P4/mmm TiAl(110) on C2/m Sb2AsS2(20-1) was studied in r2SCAN+rVV10 with HSE06 band edges (remark: this method failed a lab check: a barrier's change between two metals on one substrate), where its n-type barrier height equals 0.38 eV and its p-type barrier height equals 0.22 eV. Within r2SCAN+rVV10 with HSE06 band edges, the CrB-type TaB (111)/trigonal Ge2As2Te5 (0001) contact (remark: this method failed a lab check: a barrier's change between two metals on one substrate) is found to have an n-type barrier height of 0.04 eV and a p-type barrier height of 0.42 eV. Within r2SCAN+rVV10 with HSE06 band edges, the AlB2-type YSi2 (10-10)/cubic Y3Al5O12 (100) contact (remark: this method failed a lab check: a barrier's change between two metals on one substrate) is found to have an n-type barrier height of 1.48 eV and a p-type barrier height of 4.76 eV. the cubic CoSi2 (111)/rhombohedral RbLuSe2 (10-14) contact was studied in r2SCAN+rVV10 with HSE06 band edges (remark: this method failed a lab check: a barrier's change between two metals on one substrate), where its n-type barrier height equals 1.26 eV and its p-type barrier height equals 1.39 eV. ZrAs/4H-SiC (0001) was studied in r2SCAN with HSE06 band edges (remark: this method failed its lab check), where its n-type barrier height equals 1.36 eV and its p-type barrier height equals 1.77 eV. interstitial H at the Ti(0001)/4H-SiC(0001) interface (incorporated dose: 3.05x10^14 at/cm2) was studied in HSE06 hybrid DFT (remark: the cell has a built-in field; an idealized interface; the same calculation in r2SCAN failed its lab check on Si and Ge), where its n-type SBH equals 1.02 eV and its Schottky barrier height for holes equals 2.12 eV. Within r2SCAN with HSE06 band edges, PtTe2/ZnO (0001) (remark: this method failed its lab check) is found to have an n-type barrier height of -0.44 eV and a p-type barrier height of 2.94 eV. Pnma PtSi(011) on P63/mmc BN(0001) was studied in r2SCAN+rVV10 with HSE06 band edges (remark: this method failed a lab check: a barrier's change between two metals on one substrate), where its n-type barrier height equals 3.39 eV and its p-type barrier height equals 2.13 eV. Within r2SCAN+rVV10 with HSE06 band edges, P4/mmm TiAl(110) on P21/c ZrO2(111) (remark: this method failed a lab check: a barrier's change between two metals on one substrate) is found to have an n-type barrier height of 1.06 eV and a p-type barrier height of 4.14 eV. Within r2SCAN with hybrid band edges, the a-Nb0.7Ga0.3O2.2/GaN insulator-semiconductor interface (remark: a learned potential made the glass; this method failed a lab check: barrier for electrons) is found to have a conduction band offset of Nb0.7Ga0.3O2.2 with respect to GaN of 1.146 eV. Ge substituting for Si at the NiSi(212)/Si(001) interface (incorporated dose: 1.69x10^14 at/cm2) was studied in r2SCAN meta-GGA (remark: an idealized interface; this method failed its lab check), where its n-type SBH equals 0.56 eV and its Schottky barrier height for holes equals 0.22 eV. Zr3Ga2 on H-terminated diamond(001) was studied in r2SCAN with HSE06 band edges (remark: this method failed its lab check), where its n-type barrier height equals 4.51 eV and its p-type barrier height equals 0.79 eV. Within r2SCAN+rVV10 with HSE06 band edges, the body-centered tetragonal In (001)/tetragonal SnO2 (110) contact (remark: this method failed a lab check: a barrier's change between two metals on one substrate) is found to have an n-type barrier height of -0.37 eV and a p-type barrier height of 3.23 eV. the tetragonal HfH2 (101)/zinc-blende AlSb (110) contact was studied in r2SCAN+rVV10 with HSE06 band edges (remark: this method failed a lab check: a barrier's change between two metals on one substrate), where its n-type barrier height equals 0.84 eV and its p-type barrier height equals 0.72 eV. Within r2SCAN with hybrid band edges, the a-Y0.9Si0.1O1.55/GaN insulator-semiconductor interface (remark: a learned potential made the glass; this method failed a lab check: barrier for electrons) is found to have a conduction band offset of Y0.9Si0.1O1.55 with respect to GaN of 1.593 eV. Within r2SCAN with hybrid band edges, the a-Hf0.8Be0.2O1.1N0.47/Si insulator-semiconductor interface (remark: a learned potential made the glass; this method failed its lab check) is found to have a conduction band offset of Hf0.8Be0.2O1.1N0.47 with respect to Si of 1.17 eV and a valence band offset of Si with respect to Hf0.8Be0.2O1.1N0.47 of 2.009 eV. Within r2SCAN with HSE06 band edges, Ni2Si on Si(001), with segregated O (remark: this method failed its lab check) is found to have an n-type barrier height of 0.54 eV and a p-type barrier height of 0.58 eV. Within r2SCAN with hybrid band edges, amorphous Hf0.6La0.4O1.8 on GaN (remark: a learned potential made the glass; this method failed a lab check: barrier for electrons) is found to have a conduction band offset of Hf0.6La0.4O1.8 with respect to GaN of 1.727 eV. Within r2SCAN+rVV10 with HSE06 band edges, the cubic Ir (110)/cubic GaP (110) contact (remark: this method failed a lab check: a barrier's change between two metals on one substrate) is found to have an n-type barrier height of 1.11 eV and a p-type barrier height of 1.11 eV. Nb4N5 on O-terminated diamond(001) was studied in r2SCAN with HSE06 band edges (remark: this method failed its lab check), where its n-type barrier height equals 4.16 eV and its p-type barrier height equals 1.14 eV. Co/β-Ga2O3 (010) was studied in r2SCAN with HSE06 band edges (remark: this method failed its lab check), where its n-type barrier height equals 1.13 eV and its p-type barrier height equals 3.05 eV. ScPd2Ga/N-terminated diamond (110) was studied in r2SCAN with HSE06 band edges (remark: this method failed its lab check), where its n-type barrier height equals 2.42 eV and its p-type barrier height equals 2.88 eV. the cubic LaZn (110)/rhombohedral LaAlO3 (11-20) contact was studied in r2SCAN+rVV10 with HSE06 band edges (remark: this method failed a lab check: a barrier's change between two metals on one substrate), where its n-type barrier height equals 0.82 eV and its p-type barrier height equals 4.42 eV. Within r2SCAN+rVV10 with HSE06 band edges, P4/mmm MnAl(201) on Cmcm Ta3N5(001) (remark: this method failed a lab check: a barrier's change between two metals on one substrate) is found to have an n-type barrier height of 0.16 eV and a p-type barrier height of 2.08 eV. PtGe2/InGaP2 (110) was studied in r2SCAN with HSE06 band edges (remark: this method failed a lab check: a barrier's change between two contacts on one III–V crystal; this method failed a lab check: a barrier's change between two nitrides or other such compounds on Si or Ge), where its n-type barrier height equals 1.18 eV and its p-type barrier height equals 0.55 eV. the orthorhombic Ru5Si3 (100)/benitoite-type BaTiSi3O9 (11-20) contact was studied in r2SCAN+rVV10 with HSE06 band edges (remark: this method failed a lab check: a barrier's change between two metals on one substrate), where its n-type barrier height equals 1.14 eV and its p-type barrier height equals 3.93 eV. Y2C on 4H-SiC(000-1) was studied in r2SCAN with HSE06 band edges (remark: this method failed its lab check), where its n-type barrier height equals 2.48 eV and its p-type barrier height equals 0.66 eV. Within r2SCAN+rVV10 with HSE06 band edges, the fcc Au (111)/monoclinic BaTi2O5 (001) contact (remark: this method failed a lab check: a barrier's change between two metals on one substrate) is found to have an n-type barrier height of 2.14 eV and a p-type barrier height of 1.43 eV. Within r2SCAN+rVV10 with HSE06 band edges, the orthorhombic V3B4 (001)/rhombohedral KBrO3 (11-20) contact (remark: this method failed a lab check: a barrier's change between two metals on one substrate) is found to have an n-type barrier height of 1.61 eV and a p-type barrier height of 3.17 eV. the cubic LaMg (100)/tetragonal SnO (001) contact was studied in r2SCAN+rVV10 with HSE06 band edges (remark: this method failed a lab check: a barrier's change between two metals on one substrate), where its n-type barrier height equals -0.09 eV and its p-type barrier height equals 0.33 eV. Nb2AlC/SiGe (001) was studied in r2SCAN with HSE06 band edges (remark: this method failed its lab check), where its n-type barrier height equals 0.50 eV and its p-type barrier height equals 0.53 eV. Within r2SCAN with HSE06 band edges, NbGe2/ZnS (110) (remark: this method failed a lab check: a barrier's change between two contacts on one III–V crystal; this method failed a lab check: a barrier's change between two nitrides or other such compounds on Si or Ge) is found to have an n-type barrier height of 1.66 eV and a p-type barrier height of 1.70 eV.